Simulation summary

At the vdW-DF-cx level, In₂Ti₃ZrHf₂ (Fmmm) (remark: doubtful: it includes the strain energy of another functional's geometry) shows a mixing energy relative to HfTi₂In and HfZr₂In in the P4/mmm structure of 14.20 meV per atom.